Simulation summary

r2SCAN+rVV10 + transition-state theory with a kT/h prefactor predicts that a Si dangling bond (backed by three Si, a model of the Pb1 centre) near the interface of SiO2/Si(001) interface (0.6 Å into the Si from interface 2, total charge 0, reaction: Si-H + HF → Si-F + H2) (remark: one path at one site in one model; not checked against measurements) has a log10 of the ZPE-corrected forward rate constant in s⁻¹ at 125 °C of -4.8 and a log10 of the ZPE-corrected forward rate constant in s⁻¹ at 400 °C of 2.7.

HSE06 + transition-state theory with a kT/h prefactor predicts that a normal Si-O bond near the amorphous SiO2/amorphous InGaZnO4 interface (model 2) (2.1 Å into the amorphous SiO2 from interface 1, total charge 0, reaction: Si-O + NH3 → Si-NH2 + H-O) (remark: one path at one site in one model; may include a change elsewhere in the stack; not checked against measurements) has a log10 of the ZPE-corrected forward rate constant in s⁻¹ at 125 °C of -9.7, a log10 of the ZPE-corrected forward rate constant in s⁻¹ at 400 °C of -0.3, a log10 of the backward rate constant in s⁻¹, including ZPE correction, at 125 °C of -2.3 and a log10 of the backward rate constant in s⁻¹, including ZPE correction, at 400 °C of 4.2.

HSE06 + transition-state theory with a kT/h prefactor predicts that a Si dangling bond (backed by three Si, a centre of the Pb family) near the interface of SiO2 on Si0.75Ge0.25(110) strained to the silicon lattice (0.9 Å into the Si0.75Ge0.25 from interface 1, total charge +1, reaction: Si-H + H in a bond of the channel → bare Si + H2) (remark: one path at one site in one model; this method missed its lab check) has a log10 of the ZPE-corrected forward rate constant in s⁻¹ at 125 °C of 2.1, a log10 of the ZPE-corrected forward rate constant in s⁻¹ at 400 °C of 6.7, a log10 of the backward rate constant in s⁻¹, including ZPE correction, at 125 °C of 5.8 and a log10 of the backward rate constant in s⁻¹, including ZPE correction, at 400 °C of 8.9.

HISS + transition-state theory with a kT/h prefactor predicts that a C dangling bond (backed by three Si) near the interface of SiO2 on the polar faces of 4H-SiC (model 3) (0.7 Å into the 4H-SiC from interface 2, the C face, (000-1), of 4H-SiC against SiO2, total charge 0, reaction: C• + H2 → C-H + H) (remark: one path at one site in one model; the same calculation in HSE06 missed its lab check) has a log10 of the ZPE-corrected forward rate constant in s⁻¹ at 125 °C of 9.5, a log10 of the ZPE-corrected forward rate constant in s⁻¹ at 400 °C of 11.1, a log10 of the backward rate constant in s⁻¹, including ZPE correction, at 125 °C of 9.6 and a log10 of the backward rate constant in s⁻¹, including ZPE correction, at 400 °C of 11.2.